Calculated properties

clean GaN(10-10), etch step CH3F(g) → CH3 (on 1 N) + F (on 1 Ga) (CH3F breaking its C-F bond), simulation cell of 0.99 nm² | r2SCAN+rVV10 (remark: charges from the smooth valence density) | QTAIM charge of the reacting Ga atom in the transition state 1.71 e | QTAIM charge of the reacting N atom in the transition state -1.48 e | QTAIM charge of the reacting C atom in the transition state 0.00 e | QTAIM charge of the reacting F atom in the transition state -0.68 e
otherwise clean mixed-dimer GaP(001)-(2×4) surface, reaction H* + H* → H2(g) (recombinative desorption) at the two atoms of one dimer (Ga-H and P-H), A = 2.36 nm² per surface cell | r2SCAN+rVV10 (remark: the surface rearranged as it relaxed) | Bader charge of reacting Ga (TS) 0.50 e | Bader charge of reacting P (TS) -0.76 e
otherwise H-terminated GaN(0001), reaction CH3* + H* → CH4(g) (recombinative desorption) at two neighbouring top atoms (Sc-CH3 and Ga-H), θ_H = 0.75 ML, cell area 1.05 nm² | r2SCAN+rVV10 | Bader charge of reacting Ga (TS) 1.01 e | Bader charge of reacting Sc (TS) 1.91 e | Bader charge of reacting H (TS) -0.06 e | Bader charge of reacting C (TS) -0.42 e
clean GaAs (110) facet, reaction SiH4(g) → SiH3* + H* (dissociative adsorption; SiH3 goes to the As atom and H to the Ga atom) at two top atoms that surface each other across a trough (bare Ga and bare As), A = 1.35 nm² per surface cell | r2SCAN+rVV10 | Bader charge of reacting Ga (TS) 0.82 e | Bader charge of reacting As (TS) -0.92 e | Bader charge of reacting Si (TS) 2.53 e | Bader charge of reacting H (TS) -0.45 e
amorphous InGaZnO4 with 6.9 OH per nm², etch step HF(g) → F (on 1 Ga) + H (on 1 O) (HF splitting its H-F bond, starting over Ga and O), 1.16 nm² cell | r2SCAN+rVV10 (remark: one patch of a glass that a learned potential made; the surface is metastable, as it has a lower form) | q_Bader(Ga, reacting atom) at the TS 1.98 e | q_Bader(O, reacting atom) at the TS -1.31 e | q_Bader(F, reacting atom) at the TS -0.77 e | q_Bader(H, reacting atom) at the TS 0.69 e
fluorinated β-Ga2O3(010), with 11.6 F per nm², ligand transfer F* + AlCl(CH3)2 → Cl* + AlF(CH3)2, which hands Cl to a top Ga atom (originally bonded to 3 F and 2 O), 1.37 nm² cell | r2SCAN+rVV10 (remark: the surface is metastable, as it has a lower form) | q_Bader(Ga, reacting atom) at the TS 2.02 e | q_Bader(F, reacting atom) at the TS -0.85 e | q_Bader(Al, reacting atom) at the TS 2.42 e | q_Bader(Cl, reacting atom) at the TS -0.62 e